First-principles data

HSE06 on r2SCAN geometries predicts that an O atom (bonded to 2 In and 1 Ga; 3.85 Å from the defect) at an O vacancy (charge +2; the missing O was bonded to 3 In and 1 Ga; nearest metals In at 2.1 Å, Ga at 2.3 Å, In at 2.5 Å, In at 3.0 Å and Ga at 3.3 Å) in InGaZnO₄ in the amorphous state (remark: such values missed their lab check; a learned potential made the glass; includes a lasting rearrangement of the glass) has a quadrupole coupling C_Q of ¹⁷O of 4.20 MHz.